Simulation summary

rev-vdW-DF2 gives rhombohedral zinc silicon nitride(112̄0) surface in No. 166 (t_film = 8.5 Å) a calculated band gap of 1.21 eV.
EAM (force field) gives a (101̄1) slab of rhombohedral Pt₃Pd₂ intermetallic in No. 166 (t_film = 9.5 Å) a surface energy of 2.20 J/m^2.
HSE03 gives the point defect Al_{Ge} (site 3 of 3) in monoclinic Ge₃Si₃N₈ in No. 6 (with 8.33% aluminum) a calculated maximum gap around the Fermi energy of 3.884 eV, a calculated E_LUMO − E_HOMO of 0.130 eV, a total magnetic moment per cell of 1 μ_B and a maximum local spin moment of 0.338 μ_B.
rev-vdW-DF2 predicts that N substituting for O in Hf2CO in R-3m (25% N) has an average DOS within approximately ±0.4 eV of the Fermi level of 0.272 states/eV per atom.
SCAN gives GaIn3O6 in R3 a calculated band gap of 1.91 eV.
PBE+D3 gives rhombohedral indium aluminum gallium sulfide (In₂AlGaS₆) in No. 146 an effective mass of electrons of 0.10 m_0.
revPBE predicts that the point defect Hg_{Al} in rhombohedral scandium indium aluminum nitride (Sc₃InAlN₅) in No. 160 (1 in every 4 substituted) has a calculated maximum gap around the Fermi energy of 0.664 eV and a calculated E_LUMO − E_HOMO of 0.000 eV.
DFT-PBE gives the point defect Zn_{Ga} in rhombohedral GaAlNP in No. 160 (1 in every 7 substituted) a lattice parameter along the a axis of 3.518 angstrom, a c-axis length of 17.72 angstrom, a doped-site bond distance d_avg, averaged over the 4 nearest neighbours of 2.259 angstrom and a change in cell volume per atom of -0.735 %.
DFT-r2SCAN gives the point defect Mo_{Ru} in rhombohedral Ru₂CoNiAl₄ intermetallic in No. 166 (1 in every 8 substituted) an average DOS within approximately ±0.4 eV of the Fermi level of 0.338 states/eV per atom.
DFT (LDA) gives monoclinic Ge₂BiSbTe₅(010) surface in No. 8 (t_film = 6.1 Å) an ionization energy of 4.87 eV.
DFT-r2SCAN gives a (112̄0) slab of trigonal cadmium mercury telluride (CdHgTe₂) in No. 156 (t_film = 6.9 Å) a mean distance to the closest neighbouring atom of 2.787 angstrom, a geometric slab thickness excluding atomic radii of 5.022 angstrom and a shortest nearest-neighbor distance of 2.764 angstrom.
PW91 predicts that a (010) slab of orthorhombic tantalum tungsten silicide (TaWSi₄) in No. 65 (t_film = 15.9 Å) has an average DOS within approximately ±0.2 eV of the Fermi level of 0.341 states/eV per atom.